First-principles data

[RPBE] N at the Σ11 (113)[1-10] symmetric tilt grain boundary in bcc Mo, 1.01 solute atoms per nm² (remark: the same calculation in r2SCAN missed its lab check): segregation energy from its most stable site in bulk Mo (negative if bound) (most stable site) = -2.27 eV